First-principles data

Compound	Space group	Case	Functional	Remark	Result	observed
SbRh<sub>3</sub>	No. 221	biaxially strained by +2.4% in the (001) plane, cell otherwise fixed	GGA-PBEsol	-	mean density of states in a window of roughly ±0.2 eV centred on E<sub>F</sub> 0.640 states/eV per atom; Fermi velocity averaged over the Fermi surface 3.062 10⁵ m/s; strain energy 25.50 meV atom⁻¹; average of the two in-plane principal stresses (tension taken as positive) 11.02 GPa	-
intermetallic BaPd<sub>3</sub>Ga<sub>2</sub>	No. 191	-	HSE	-	calculated band-gap energy 0.00 eV	-
intermetallic BaAuSn	No. 194	-	HSE	-	mean density of states in a window of roughly ±0.2 eV centred on E<sub>F</sub> 0.867 states/eV per atom	-
ZnScGaSe<sub>2</sub>STe	No. 1	-	r²SCAN	-	average bond length from S to its 3 closest atoms 2.371 angstrom	-
tetragonal K₂PtCl₄	P4/mmm	-	GGA-PBEsol	-	ΔH<sub>f</sub> -1.39 eV per atom	formation enthalpy = -254.7 kcal/mol, or -1.578 eV/atom (298 K)
AlB2-type ScB2	P6/mmm	-1.5% uniaxial strain along [0001]	LDA	-	mean density of states in a window of roughly ±0.2 eV centred on E<sub>F</sub> 0.302 states/eV per atom; Fermi velocity averaged over the Fermi surface 6.026 10⁵ m/s; strain energy 2.636 meV atom⁻¹; stress along the uniaxial loading direction (positive for tension) -5.854 GPa	-
MgZrIrCo	F-43m	-1.5% biaxial strain in the (110) plane	HSE	without LO-TO splitting	highest Γ-point phonon frequency 334 cm⁻¹	-
La<sub>2</sub>AgP<sub>2</sub>O	No. 12	-	HSE03	-	calculated E<sub>g</sub>^dir 0.510 eV	-